Calculated properties

1. the reaction Al(CH3)2Cl* → Al(CH3)2* + Cl* on Al-terminated RuAl(100) precovered with 13.0 F per nm², 1.07 nm² cell: r²SCAN+rVV10//rev-vdW-DF2 (remark: the same calculation in rev-vdW-DF2 missed its lab check on clean surfaces' barriers; the layer rearranges into a higher form than its reference, and a lower one may exist; it binds differently on the clean surface) transition-state destabilization relative to the clean surface, both energies referenced to the gas (positive = less stable) -0.01 eV
2. the reaction Ru(CH2CHCHCH2)(PhEt)* + O* → Ru(cyclo[C(CH2CH2)CHCHCHCHCH])(CH2CHCHCH2)* + OH* on Ru(10-15) precovered with 5.9 O per nm², 1.69 nm² cell, PhEt: ethylbenzene: rev-vdW-DF2 (remark: this method missed its lab check on clean surfaces' barriers; the layer rearranges into a higher form than its reference, and a lower one may exist; the search may have missed a lower arrangement of the layer; the clean surface's cell may differ in width; the clean surface's value is doubtful; further bonds break past the saddle) transition-state destabilization relative to the clean surface, both energies referenced to the gas (positive = less stable) 1.97 eV
3. reaction TiI4* + Al* → TiI3* + AlI* on Al-terminated γ-TiAl(110) precovered with 17.5 Al per nm², supercell area of 1.37 nm²: optB88-vdW//rev-vdW-DF2 (remark: the same calculation in rev-vdW-DF2 missed its lab check on clean surfaces' barriers; it binds differently on the clean surface; the clean surface's value is doubtful) transition-state destabilization relative to the clean surface, both energies referenced to the gas (positive = less stable) -0.93 eV
4. RhF6(a) → RhF5(a) + F(a) on the Rh(111) surface with a preadsorbed zinc density of 15.9 atoms/nm², supercell area of 1.01 nm²: optB88-vdW//rev-vdW-DF2 (remark: the same calculation in rev-vdW-DF2 missed its lab check on clean surfaces' barriers; it binds differently on the clean surface; further bonds break past the saddle) transition-state destabilization relative to the clean surface, both energies referenced to the gas (positive = less stable) -1.28 eV
5. SiH3Cl* → SiH2Cl* + H* over Ni-terminated δ-Ni2Si(100) (axes b < a < c) in the presence of 13.4 Si per nm², supercell area of 1.05 nm²: r²SCAN+rVV10//rev-vdW-DF2 (remark: the same calculation in rev-vdW-DF2 missed its lab check on clean surfaces' barriers; the surface itself rearranges; it binds differently on the clean surface) transition-state destabilization relative to the clean surface, both energies referenced to the gas (positive = less stable) 2.12 eV
6. Si3H8* dissociation to SiH3SiH2SiH2* + H* on the (112) face of Si-terminated tetragonal MoSi2 carrying 9.7 CO per nm², supercell area of 1.24 nm²: r²SCAN+rVV10//rev-vdW-DF2 (remark: the same calculation in rev-vdW-DF2 missed its lab check on clean surfaces' barriers; the layer has a lower arrangement that the search missed; the surface itself rearranges; counts from the reactant's rearranged layer; the top may be too high, as its layer is in a higher form than the reactant's; may include a further rebuilding of the surface; it binds differently on the clean surface; the top lies below the separated reactants or products) transition-state destabilization relative to the clean surface, both energies referenced to the gas (positive = less stable) 0.18 eV
7. Ta(CH3)3Cl2(ads) → Ta(CH3)3Cl(ads) + Cl(ads) on Al-terminated Al3Ta(110), CH3-precovered at 7.2 nm⁻², supercell area of 1.4 nm²: RPBE//rev-vdW-DF2 (remark: the layer has a lower arrangement that the search missed; only an estimate, as no saddle converged; it binds differently on the clean surface) transition-state destabilization relative to the clean surface, both energies referenced to the gas (positive = less stable) 2.34 eV
8. the reaction CH3OH* → CH2OH* + H* on Ir(211) precovered with 1.6 (Cp) per nm², 1.82 nm² cell: RPBE//rev-vdW-DF2 (remark: the clean surface's cell may differ in width) transition-state destabilization relative to the clean surface, both energies referenced to the gas (positive = less stable) 0.17 eV
9. SiH3CH3(ads) → CH3(ads) + SiH3(ads) on Mo3Si(110) (Si termination, I precoverage 5.9 nm⁻²), supercell area of 1.35 nm²: RPBE//rev-vdW-DF2 (remark: the layer rearranges into a higher form than its reference, and a lower one may exist; it binds differently on the clean surface) transition-state destabilization relative to the clean surface, both energies referenced to the gas (positive = less stable) 2.36 eV
10. AlCl3* → AlCl2* + Cl* on Rh-precovered Al/Rh-terminated RhAl(110) (15.8 Rh/nm²), supercell area of 1.01 nm²: r²SCAN+rVV10//rev-vdW-DF2 (remark: the same calculation in rev-vdW-DF2 missed its lab check on clean surfaces' barriers; the clean surface's value is doubtful) transition-state destabilization relative to the clean surface, both energies referenced to the gas (positive = less stable) -0.54 eV
11. reaction Co(CO)* → Co* + CO* on Si-terminated CoSi2(111) precovered with 2.7 Co per nm², supercell area of 1.12 nm²: r²SCAN+rVV10//rev-vdW-DF2 (remark: the same calculation in rev-vdW-DF2 missed its lab check on clean surfaces' barriers; may include the slab's own magnetism; only an estimate, as no saddle converged) transition-state destabilization relative to the clean surface, both energies referenced to the gas (positive = less stable) 0.23 eV
12. conversion of surface-bound HCOOH to surface-bound CHOH and one O adatom on Mo(321) with acac preadsorbed at an areal density of 1.8 nm⁻², 1.67 nm² cell, acac: acetylacetonate: RPBE//rev-vdW-DF2 (remark: the layer has a lower arrangement that the search missed; the clean surface's cell may differ in width) transition-state destabilization relative to the clean surface, both energies referenced to the gas (positive = less stable) 0.30 eV
13. reaction AlH3(N(CH3)3)* → AlH2(N(CH3)3)* + H* on Al-terminated θ-CuAl2(001) precovered with 2.2 Me-amd per nm², 1.83 nm² cell, Me-amd: N,N'-dimethylacetamidinate: rev-vdW-DF2 (remark: this method missed its lab check on clean surfaces' barriers; the layer has a lower arrangement that the search missed; the layer rearranges into a higher form than its reference, and a lower one may exist; the clean surface's cell may differ in width) transition-state destabilization relative to the clean surface, both energies referenced to the gas (positive = less stable) 0.82 eV
14. the reaction Ni(CH2CHCH2)2* → Ni(CH2CHCH2)* + CH2CHCH2* on Ni/Si-terminated NiSi(111) precovered with 5.2 Cl per nm², 1.16 nm² cell: optB88-vdW//rev-vdW-DF2 (remark: the same calculation in rev-vdW-DF2 missed its lab check on clean surfaces' barriers; the layer rearranges into a higher form than its reference, and a lower one may exist; the search may have missed a lower arrangement of the layer; it binds differently on the clean surface) transition-state destabilization relative to the clean surface, both energies referenced to the gas (positive = less stable) 0.98 eV
15. the reaction W(CH3)6* → W(CH2)(CH3)5* + H* on Si-terminated tetragonal WSi2(112) precovered with 3.2 N(CH3)2 per nm², 1.24 nm² cell: optB88-vdW//rev-vdW-DF2 (remark: the same calculation in rev-vdW-DF2 missed its lab check on clean surfaces' barriers; the clean surface's value is doubtful) transition-state destabilization relative to the clean surface, both energies referenced to the gas (positive = less stable) 0.54 eV
16. the reaction TaBr5* + Si* → TaBr4* + SiBr* on Si-terminated TaSi2(10-12) precovered with 11.8 Si per nm², 1.53 nm² cell: RPBE//rev-vdW-DF2 (remark: the clean surface was searched harder than the layer) transition-state destabilization relative to the clean surface, both energies referenced to the gas (positive = less stable) -0.51 eV
17. surface reaction CoH(PF3)4(ads) → Co(PF3)4(ads) + H(ads) on CoSi(100) (Co/Si termination, Co precoverage 20.5 nm⁻²), supercell area of 1.56 nm²: rev-vdW-DF2 (remark: this method missed its lab check on clean surfaces' barriers; it binds differently on the clean surface; the clean surface's value is doubtful) transition-state destabilization relative to the clean surface, both energies referenced to the gas (positive = less stable) -0.10 eV
18. reaction NiCp(NO)* → Ni(NO)* + (Cp)* on Si-terminated NiSi2(111) precovered with 15.6 Ni per nm², supercell area of 1.15 nm²: RPBE//rev-vdW-DF2 (remark: the surface itself rearranges; the clean surface was searched harder than the layer; it binds differently on the clean surface) transition-state destabilization relative to the clean surface, both energies referenced to the gas (positive = less stable) -0.19 eV
19. SiH3CH3* ⟶ SiH2CH3* + H* on a 8.8 nm⁻² Cl-precovered, Si-terminated RhSi(011) surface (MnP type, b < a < c), supercell area of 1.58 nm²: RPBE//rev-vdW-DF2 (remark: it binds differently on the clean surface) transition-state destabilization relative to the clean surface, both energies referenced to the gas (positive = less stable) 0.91 eV
20. the reaction SiI2* → SiI* + I* on Si-terminated NbSi2(10-12) precovered with 15.6 Si per nm², 1.53 nm² cell: RPBE//rev-vdW-DF2 (remark: the layer has a lower arrangement that the search missed; the surface itself rearranges; the layer is metastable; the clean surface's value is doubtful) transition-state destabilization relative to the clean surface, both energies referenced to the gas (positive = less stable) 0.06 eV
21. surface step AlH(CH3)2(ads) → AlH(CH3)(ads) + CH3(ads) on Al/Ni-terminated NiAl(110) with a preadsorbed acac coverage of 2.4 nm⁻², 1.64 nm² cell, acac: acetylacetonate: optB88-vdW//rev-vdW-DF2 (remark: the same calculation in rev-vdW-DF2 missed its lab check on clean surfaces' barriers; the clean surface's cell may differ in width) transition-state destabilization relative to the clean surface, both energies referenced to the gas (positive = less stable) 0.09 eV
22. reaction Sc(Me-amd)Cp2* → Sc(CH3NC(CH3)NCH2)Cp2* + H* on Al/Sc-terminated Al3Sc(111) precovered with 6.9 CH3 per nm², 2.03 nm² cell, Me-amd: N,N'-dimethylacetamidinate: rev-vdW-DF2 (remark: this method missed its lab check on clean surfaces' barriers; it binds differently on the clean surface) transition-state destabilization relative to the clean surface, both energies referenced to the gas (positive = less stable) 1.07 eV